Computed values

LAK with a full core hole on r2SCAN geometries run on amorphous gallium zinc oxide with an atomic Ga:Zn ratio of 1:2, O atom (neighbours Ga at 1.86 Å (which has 4 O), Zn at 1.97 Å (4 O), Zn at 2.01 Å (4 O), Zn at 2.34 Å (4 O); 1.54 Å from the defect) at an O vacancy (charge +2; the missing O was bonded to 2 Ga and 2 Zn; nearest metals Zn at 1.6 Å, Zn at 2.1 Å, Ga at 2.4 Å, Ga at 2.9 Å and Zn at 3.1 Å), broadening of 1 eV, energy axis shifted so the ZnO peak matches experiment (remark: such values missed their lab check; a learned potential made the glass; includes a lasting rearrangement of the glass) finished: rising-edge energy at 0.25 Mb in the O K-edge absorption spectrum = 532.25 eV, centroid energy of the O K-edge absorption spectrum between 528 and 548 eV = 538.36 eV, O K-edge XAS peak position (1st of 3 peaks) = 533.8 eV, photon energy of O K-edge absorption peak 2 of 3 = 537.4 eV, energy position of peak 3 of 3 in the O K-edge absorption spectrum = 542.3 eV
DFT-r2SCAN run on indium(III) phosphide in F-43m, P primary knock-on atom (PKA), 4-fold coordinated by In, 144 atoms in the cell, 0 K, knock-on direction ≈3° from [-1-1-1] and 3° from an outward bond vector, In atom 2.5 Å ahead and 0.1 Å off that line, one run with recoil energy 17.2 eV (remark: not checked against measurements) finished: total formation energy of the relaxed residual defects = 5.48 eV
LAK on r2SCAN geometries run on amorphous In-Ga oxide (In:Ga = 3:1), O atom (bonded to 2 In and 1 Ga; to 2 In and 2 Ga without the defect; 1.54 Å from the defect) at interstitial H (charge -1; as a hydroxyl; nearest metals Ga at 2.3 Å, In at 2.4 Å, Ga at 2.6 Å, In at 2.6 Å and In at 3.4 Å) (remark: such values missed their lab check; a learned potential made the glass; it may ionize in a larger cell; metals trap two of the electrons, and in HSE06 such forms are almost never as stable as charge +1; the sign means little, as η is near 1) finished: ¹⁷O NMR quadrupolar coupling parameter C_Q = 2.56 MHz
rev-vdW-DF2 run on unmodified copper (110), ordered monolayer of the thiol C18H38S (R-SH → RS* + ½ H2, R = octadecyl), 3.72 molecules/nm², 1 per cell (remark: not checked against measurements; without the metal adatoms that real thiolates bind; a thicker slab binds a little more weakly) finished: average reaction energy per adsorbate (uncoated surface and gas as reference, negative = favourable) = -2.91 eV, area-normalised energy of reaction between the uncoated substrate and the vapour (negative when exothermic) = -10.8 eV/nm²
LAK on r2SCAN geometries run on amorphous oxide with a metal composition of In:Ga:Zn = 5:1:6, O atom (bonded to 2 In and 1 Zn; 3.76 Å from the defect) at an O vacancy (charge 0; the missing O was bonded to 3 In and 1 Zn; nearest metals Zn at 1.6 Å, In at 2.1 Å, In at 2.3 Å, In at 2.8 Å and In at 2.9 Å) (remark: such values missed their lab check; a learned potential made the glass) finished: ¹⁷O NMR quadrupolar coupling parameter C_Q = 5.04 MHz
PBEsol ΔSCF on r2SCAN+rVV10 geometries run on α-quartz SiO2(0001) with 9.7 geminal silanols per nm², Cl atom (bonded to In; one of 3 alike) of intact adsorbed InCl3, coverage 0.70 per nm² (remark: its lab check passed, but had no case like this) finished: Cl 2p3/2 BE (vs. E_vac of the adsorbate-free surface, one-point calibration to experiment) = 204.54 eV
rev-vdW-DF2 run on Co/Si-terminated CoSi2(110) with adsorbed CHCHCCCH (remark: this method missed its lab check; the surface itself rearranges) finished: formation energy ΔEf with respect to gaseous CH4 and H2 = 6.06 eV
optB88-vdW//rev-vdW-DF2 run on CCO(ads) → C2(ads) + O(ads) on Rh(111) at a CHC precoverage of 3.0 nm⁻², cell cross-section 1.01 nm^2 (remark: the same calculation in rev-vdW-DF2 missed its lab check on clean surfaces' barriers) finished: activation energy from the adsorbed reactant = 2.78 eV, reverse activation energy relative to the separately adsorbed products = 1.51 eV, ETS(covered) − ETS(clean), both relative to the gas phase = 0.17 eV
DLPNO-CCSD(T)/CBS//B3LYP-D4 plus ωB97M-V/SMD solvation run on HF-induced Al–O bond scission in Al(OH)2(H2O)-OSi(OH)3 (a cluster representing aluminum silicate) in water, explicit solvation by 3 further H2O, 1 mol dm⁻³ etchant, mechanism in which the metal first coordinates the new ligand (remark: this method missed its lab check; includes the metal's uptake of water; the metal may hold too few waters; forms with a further bridge, which can be much lower, were left out) finished: Gibbs free energy of the product complex relative to the separated reactants at 25 °C = -31.4 kJ mol⁻¹
r2SCAN+rVV10 run on glassy GeSe2, reaction Ge-Se + H2O → Ge-OH + H-Se of one molecule with one Ge-Se bond, a single typical 2.4 Å bond between the attacked Ge (bound to 4 Se) and the leaving Se (bound to 2 Ge, bond angle 101°) (remark: a learned potential made the glass; the highest of 2 saddles) finished: ΔE_ZPE at the TS (vs. free gas + empty glass) = 0.06 eV
ωB97M-V//ωB97X-D3(BJ) run on encounter complex in the gas-phase protolytic reaction of Zr(NH2)2F2 with NH3 yielding Zr(NH2)3F and HF, multiplicity: singlet (remark: not checked against measurements) finished: relative enthalpy at 298 K (vs. separated reactants) = -73.9 kJ mol⁻¹
r2SCAN+rVV10 run on bare Ir(111), reaction OMe* → H2C=O* + H* (ligand's decomposition on a metal; following MeOH → OMe* + H), 1.02 nm² cell finished: ZPE correction to the barrier = -0.16 eV, zero-point vibrational energy (ZPVE) correction to the reaction energy = -0.14 eV
PBEsol ΔSCF on HSE06 geometries run on amorphous HfO2 on amorphous InGaZn4O7, added N atom (bonded to 1 H at 1.02 Å, 2 Ga at 1.90 to 1.91 Å and 1 Zn at 2.00 Å; 6.7 Å into the amorphous InGaZn4O7 from the interface) at N on O's site with added H (charge 0; 6.8 Å into the amorphous InGaZn4O7 from the interface) in a stack (remark: atoms' shifts narrowly missed their lab check; one small model of the interface) finished: XPS binding energy of N 1s from the valence-band edge of amorphous InGaZn4O7, with single-line calibration to experiment = 396.42 eV
DFT-r2SCAN run on zinc-blende GaAs in F-43m, C on As's site next to Sn on Ga's site, charge 0, atom: C with 3 Ga at 2.06 Å and 1 Sn at 2.21 Å, part of the defect finished: net Bader charge on C in the ground state = -1.25 e
DFT-PBEsol run on anatase-phase TiO2 in which 2 La and 1 W replace Ti atoms in a cell of 16 formula units, space group P1, lowest-energy configuration sampled, fully relaxed at zero pressure, a ≤ b in the parent anatase frame, single domain, strain held fixed, 0 K (remark: the same calculation in r2SCAN+rVV10 missed its lab check; the cell is polar, so this may be a frozen ferroelectric's response) finished: large-signal permittivity along b over ±1 MV/cm = 58.5, ΔPb at 1 MV/cm (stiffer polarity) = 4.96 μC cm⁻², energy stored per unit volume in a 1 MV/cm field along the stiffer of the ±b directions = 2.44 J/cm³, P(1 MV/cm) − P(0) along the softer sense of b = 5.22 μC cm⁻², Wst (1 MV/cm, E ∥ b, softer sense) = 2.59 J/cm³
DFT-HSE06 run on zirconium orthosilicate in I4_1/amd, Al-for-Si substitution next to a F-for-O substitution, global-minimum configuration found for each charge state (remark: not checked against measurements) finished: charge-state +1 relaxation volume, Fermi level pinned to the valence band edge = 5.1 Å³, relaxation volume of the defect with charge +1, electron chemical potential at the CBM = 9.5 Å³
r2SCAN+rVV10 with HSE06 band edges run on BiSbTe3 in P2/m, Co-for-Sb substitution, chemically ordered alloy (remark: an unsure finite-size correction; spin-orbit coupling matters here, and is left out; less sure for a partly filled d or f shell; a charge may not be stable; this method missed its lab check) finished: (−/2−) double acceptor level above the valence band = 0.42 eV, (−/2−) double acceptor level below the conduction band = 0.19 eV
HISS run on near-interface O vacancy complexed with 2 F atoms for SiO2 on the polar faces of Al0.25Ga0.75N, a-SiO2, 1.0 Å from interface 1 on metal-polar Al0.25Ga0.75N(0001) (remark: one site in one model; includes a wider rearrangement of the stack; not checked against measurements) finished: binding energy of 2 F atoms with respect to free atoms, positive for bound, Fermi level at the Al0.25Ga0.75N valence-band edge = 6.38 eV, dissociation energy into 2 free F atoms, Fermi level at midgap of Al0.25Ga0.75N = 10.98 eV
ωB97M-V//ωB97X-D3(BJ) run on reactant complex of the gas-phase oxidative addition Ru(CH3)Cp(CO) + Cl2 → Ru(CH3)CpCl2(CO), multiplicity: singlet (remark: not checked against measurements) finished: relative enthalpy at 298 K (vs. separated reactants) = -72.8 kJ mol⁻¹
RPBE on rescaled r2SCAN geometries run on Al3Hf in I4/mmm, free-standing (101) slab, 1.88 nm thick,, D0₂₂ structure, 21 atomic layers, Al-terminated on both faces with the cut 0.90 Å above the next Al layer, 300 K, current along [010] (remark: not checked against measurements; partly reconstructed from the ideal cut) finished: ballistic conductance per unit width G/W = 9.70 G₀/nm, ballistic electrical conductance divided by cross-section area = 0.394 ×10¹⁵ S/m², bulk-normalized ballistic conductance per area = 0.773, relative conductivity σ/σ_bulk (constant-τ approximation, same τ for both) = 0.640
DFT (LDA) run on polar orthorhombic (Pca21) ZrO2 with Sn on 6.25% of the cation sites, (111) film at 0% biaxial strain, one quasi-random Zr30Sn2O64 cell, single domain, axis 1 the long one and 3 along the polarization as counted from fluorite (remark: not checked against measurements) finished: elastic stiffness constant C44 = 87 GPa, elastic stiffness constant C55 = 89 GPa, elastic stiffness constant C66 = 128 GPa
BEEF-vdW on rev-vdW-DF2 geometries run on pristine (1-102) face of the α polymorph of Al2O3, ordered monolayer of the thiol C6H6S (R-SH → RS* + H*, R = phenyl, H* on a surface anion) (remark: not checked against measurements; a small difference, which magnifies errors) finished: differential reaction energy per molecule from 2.74 to 4.11 molecules/nm² (negative = favorable) = -0.9 eV
transition-state theory with Eckart tunneling on ωB97M-V//ωB97X-D3(BJ) run on gas-phase reaction Hf(MeCp)2(CH3)2 + HOSiH2OSiH2OH → Hf(OSiH2OSiH2OH)(MeCp)2(CH3) + CH4, path: direct proton transfer from the second OH; second reactant: a molecular model of a pair of neighbouring silanols; surface modeled: silica (remark: not checked against measurements) finished: decadic logarithm of the fraction of reactive collisions in the infinite-pressure limit at 100 °C = -10.2, decadic logarithm of the fraction of reactive collisions in the infinite-pressure limit at 200 °C = -9.9, decadic logarithm of the fraction of reactive collisions in the infinite-pressure limit at 300 °C = -9.6, decadic logarithm of the fraction of reactive collisions in the infinite-pressure limit at 400 °C = -9.5
vdW-DF2 run on F2 adsorbed on bare Ni(111), coverage 1.20 per nm², reacted: split into 2 × F (on Ni), 1 F-F bond opened finished: minimum F-Ni distance between adsorbate F and surface Ni = 2.04 Å
LAK on r2SCAN geometries run on amorphous gallium zinc oxide with an atomic Ga:Zn ratio of 1:1, O atom (bonded to 2 Ga and 1 Zn; 2.98 Å from the defect) at an O vacancy (charge +2; the missing O was bonded to 1 Ga and 2 Zn; nearest metals Ga at 2.3 Å, Zn at 2.4 Å, Zn at 2.9 Å, Ga at 2.9 Å and Ga at 3.1 Å) (remark: such values missed their lab check; a learned potential made the glass) finished: ¹⁷O NMR quadrupolar coupling parameter C_Q = 4.50 MHz
harmonic transition-state theory on optB88-vdW//rev-vdW-DF2 run on CH3CCH* → CH2CCH* + H* on Al/Cu-terminated θ-CuAl2(101) (remark: the same calculation in rev-vdW-DF2 missed its lab check on barriers) finished: 200 °C forward rate constant, log10(k/s⁻¹) = -1.9, 300 °C forward rate constant, log10(k/s⁻¹) = 0.7, 400 °C forward rate constant, log10(k/s⁻¹) = 2.6, log10 of the site-normalized backward rate constant in s⁻¹ at unit coverages, 300 °C = 4.2, log10 of the reactive sticking probability at 300 °C = -0.3
harmonic transition-state theory on optB88-vdW//rev-vdW-DF2 run on reaction Ru(C2H5)Cp(CO)2* → Ru(C2H5)(CO)2* + (Cp)* on Ru(10-15) precovered with 8.9 CO per nm², cell cross-section 1.69 nm^2 (remark: the same calculation in rev-vdW-DF2 missed its lab check on clean surfaces' barriers; the barrier may be far too high, as the path may not begin at the reactant's lowest pose; DFT didn't follow the whole path; may be too fast, as any rise to the separated fragments isn't counted) finished: 200 °C forward rate constant, log10(k/s⁻¹) = -1.1, 300 °C forward rate constant, log10(k/s⁻¹) = 1.4, 400 °C forward rate constant, log10(k/s⁻¹) = 3.2
B3LYP-D4/C-PCM run on first activated complex in the rupture of the Si–N bond of Si(NH2)3–NH2 (a cluster mimicking silicon nitride) by HF2⁻ in aqueous medium, 1 further explicit water, etchant at 1 mol/L, associative path; at this point: Si-F forms finished: silicon–nitrogen separation along the bond to the leaving group = 1.849 Å, magnitude of the imaginary wavenumber = 157 1/cm, internuclear distance of the nascent Si–F bond = 2.409 Å, attack angle relative to the bond to the leaving group = 74 °
dielectric-dependent range-separated hybrid r2SCAN run on H adatom on free-standing monolayer WSi2N4 (remark: such values missed their lab check) finished: (+/−) transition level above the valence band = 1.41 eV, (+/−) transition level below the conduction band = 1.85 eV, (+1/-1) transition level referenced to vacuum = -4.39 eV
rev-vdW-DF2 on r2SCAN+rVV10 geometries run on one Hf atom on free-standing monolayer 1H-MoTe2 with O in place of one Te of the upper face (remark: not checked against measurements; the top is a crossing of two electronic states; the atom pulls one of the sheet's from its place; from below, a trap on the path costs more to leave; assumes that the spin changes freely) finished: through-layer migration barrier for an atom landing on the upper face, relative to its landing site = 3.95 eV, crossing barrier from the lower face to the upper face, with the landed adatom as initial state = 0.11 eV
PBEsol on HSE06 geometries run on hexagonal La2O3 in P-3m1, Si on La's site next to a vacancy of O, charge +2, spin 1/2, on the O site with 6 La at a mean 2.73 Å, about Cs symmetry, nucleus: La with 6 O at 2.33 to 2.66 Å, 3.85 Å from the atom with the most spin, mean of 2 alike finished: net unpaired spin inside the atomic Voronoi polyhedron = 0.149 electrons
r2SCAN+rVV10 run on bare Al(111), reaction Cl* + SiH3* → SiH3Cl (ligand's removal by a reducing agent's fragment; following SiH3Cl → SiH3* + Cl*; the grafted Si is bonded to one Al of the surface), 1.10 nm² cell (remark: not checked against measurements; its electronic state is in doubt) finished: ΔE‡_rev (adsorbed products) = 0.74 eV